First-principles data

Task: estimate the r²SCAN result for YAlN2 (space group P4/mmm, #123).
Answer: formation enthalpy -1.24 eV atom⁻¹

Q: What does PET-OMAD-S (machine-learned potential) give for ScTi6W (space group P-6m2, #187)?
A: The atomic volume is 17.0 Å³/atom.